DFT results

crystal & symmetry & case & method & plasma frequency (r2SCAN, with any SOC correction) [eV] \\
\hline
rock-salt TaC & Fm-3m & - & the bands' velocities (r2SCAN, with PBEsol's spin-orbit correction) & 8.40 \\
Hf$_2$BC & Cmcm & - & the bands' velocities (r2SCAN, with PBEsol's spin-orbit correction) & 4.00 \\
ThY$_2$ & R$\bar{3}$m & - & the bands' velocities (r2SCAN, with PBEsol's spin-orbit correction) & 3.82 \\
Ga$_3$Ru$_4$W & R$\bar{3}$m & - & the bands' velocities (r2SCAN, with PBEsol's spin-orbit correction) & 3.41 \\
Lu5GeS5 & C2/m & - & the bands' velocities (r2SCAN, with PBEsol's spin-orbit correction) & 3.15 \\
Al$_3$PtAc & I4mm & - & the bands' velocities (r2SCAN, with PBEsol's spin-orbit correction) & 4.36 \\
In$_4$IrCa & Pmma & - & the bands' velocities (r2SCAN, with PBEsol's spin-orbit correction) & 3.31 \\
NiLuSi$_2$ & Cmcm & - & the bands' velocities (r2SCAN, with PBEsol's spin-orbit correction) & 4.90 \\
Ga$_2$Ta$_3$Hf & P$\bar{6}$m2 & spin-orbit: if heavy & the bands' velocities (r2SCAN, with PBEsol's spin-orbit correction) & 3.48 \\
Pd$_2$Ta & Immm & - & the bands' velocities (r2SCAN, with PBEsol's spin-orbit correction) & 5.44 \\
Zr2Be2Tl & Cmmm & - & the bands' velocities (r2SCAN, with PBEsol's spin-orbit correction) & 3.29 \\
Rh$_2$HfSc & Fm$\bar{3}$m & - & the bands' velocities (r2SCAN, with PBEsol's spin-orbit correction) & 5.76 \\
Sn$_2$InNi$_3$ & P6/mmm & - & the bands' velocities (r2SCAN, with PBEsol's spin-orbit correction) & 4.44 \\
HfGeS & P4/nmm & - & the bands' velocities (r2SCAN, with PBEsol's spin-orbit correction) & 2.65 \\
OsZr$_6$Sb$_2$ & P$\bar{6}$2m & - & the bands' velocities (r2SCAN, with PBEsol's spin-orbit correction) & 2.85 \\
PtSr$_2$As$_2$ & C2/m & - & the bands' velocities (r2SCAN, with PBEsol's spin-orbit correction) & 2.37 \\